Simulation summary

Within r²SCAN, MoFe4Ni (F-43m) is found to have an E_f of 0.19 eV per atom.
Cu₄GeS₄ (P2₁/c) was studied in r²SCAN, where its E_f equals -0.33 eV per atom.
Sc₂FeCo₃ (P6₃/mmc) was studied in r²SCAN, where its E_f equals -0.27 eV per atom.
Within r²SCAN, Ca₂Pt₃Ga₄Ge (P-4m2) is found to have an E_f of -0.80 eV per atom.